PBEsol run on RbBa2AgBr6 (space group R3) (remark: without LO-TO splitting) finished: highest optical phonon frequency at Γ = 136 cm-1
r²SCAN run on Ba2Sr2Mg4Si3Ge (space group I4mm) (remark: without LO-TO splitting) finished: highest optical phonon frequency at Γ = 293 cm-1
HSE12 run on In2Ir2B (space group Immm, orthorhombic) (remark: without LO-TO splitting) finished: highest optical phonon frequency at Γ = 625 cm-1
PET-MAD-S 1.6 (machine-learned potential) run on Cu3AlS4 (space group I-42m), +0.75% uniaxial strain along [001] (remark: without LO-TO splitting) finished: highest optical phonon frequency at Γ = 428 cm-1
HSE06 run on AlZnNi3Ca (space group P2/m, monoclinic) (remark: without LO-TO splitting) finished: highest optical phonon frequency at Γ = 352 cm-1
r²SCAN run on MgNa2GeTe4 (space group I-42m, tetragonal) (remark: without LO-TO splitting) finished: highest optical phonon frequency at Γ = 267 cm-1
r²SCAN run on WLuO4 (space group P2/c, monoclinic) (remark: without LO-TO splitting) finished: highest optical phonon frequency at Γ = 837 cm-1
r²SCAN run on ordered In0.4Ga0.6N (space group R3m, rhombohedral) (remark: without LO-TO splitting) finished: highest optical phonon frequency at Γ = 717 cm-1